DFT results

Within PBEsol, CoCrRhSe$_{4}$ (Cm) (on the lattice of CoTiRhSe4) is found to have a N(E) within ~0.2 eV of E$_{F}$ of 0.662 states/eV per atom, a spin polarization P close to the Fermi level of 15.19 % and a max. atomic spin moment m$_{s}$ of 2.530 Bohr magnetons. Ti2Al2C3 (C2/m) was studied in optB88-vdW, where its N(E) within ~0.2 eV of E$_{F}$ equals 0.398 states/eV per atom. MgZnSiAl$_{2}$ (I4mm) (+1% uniaxial strain along [110]) was studied in PBEsol, where its N(E) within ~0.2 eV of E$_{F}$ equals 0.320 states/eV per atom, its strain energy per atom equals 0.333 meV per atom and its applied uniaxial stress (σ > 0 for tension) equals 0.684 GPa. AgZrNO (P4/mmm) was studied in HSEsol, where its N(E) within ~0.2 eV of E$_{F}$ equals 0.180 states/eV per atom and its Fermi-surface average of v$_{F}$ equals 7.544 10⁵ m/s. Within r2SCAN, Ni$_{2}$PdIn$_{2}$ (P3m1) is found to have a N(E) within ~0.2 eV of E$_{F}$ of 0.516 states/eV per atom. NpAsSe (P4/nmm) was studied in HSE06, where its N(E) within ~0.2 eV of E$_{F}$ equals 0.295 states/eV per atom, its spin polarization P close to the Fermi level equals 41.81 % and its max. atomic spin moment m$_{s}$ equals 3.583 Bohr magnetons. Within mBEEF, Hf3RuRh2 (P4/mmm) is found to have a N(E) within ~0.2 eV of E$_{F}$ of 0.717 states/eV per atom. Au$_{5}$Zn$_{3}$ (P4/mmm) (at 10 GPa) was studied in optPBE-vdW, where its N(E) within ~0.2 eV of E$_{F}$ equals 0.241 states/eV per atom. ZrTi2Mo (P4/mmm) was studied in LDA, where its N(E) within ~0.2 eV of E$_{F}$ equals 1.622 states/eV per atom and its Fermi-surface average of v$_{F}$ equals 2.802 10⁵ m/s. ZrHf$_{3}$N$_{4}$ (Cmmm) was studied in WC, where its N(E) within ~0.2 eV of E$_{F}$ equals 0.297 states/eV per atom. Within HSE12s, Ag$_{7}$Al (Pmmm) is found to have a N(E) within ~0.2 eV of E$_{F}$ of 0.237 states/eV per atom. Within TASK, Ta$_{2}$NbMo$_{6}$ (C2/m) is found to have a N(E) within ~0.2 eV of E$_{F}$ of 0.447 states/eV per atom. HfRh$_{2}$P$_{2}$ (P$\bar{3}$m1) was studied in PBEsol, where its N(E) within ~0.2 eV of E$_{F}$ equals 0.475 states/eV per atom. B4N2PSb (R3m) was studied in rev-vdW-DF2, where its N(E) within ~0.2 eV of E$_{F}$ equals 0.156 states/eV per atom. Within LDA, Au3AsSe4 (P-43m) is found to have a N(E) within ~0.2 eV of E$_{F}$ of 0.512 states/eV per atom. Within LDA, TaV$_{2}$Ge$_{2}$ (P4/mbm) (+2% uniaxial strain along [100], other dimensions held) is found to have a N(E) within ~0.2 eV of E$_{F}$ of 0.828 states/eV per atom, a strain energy per atom of 2.602 meV per atom and an applied uniaxial stress (σ > 0 for tension) of 4.212 GPa.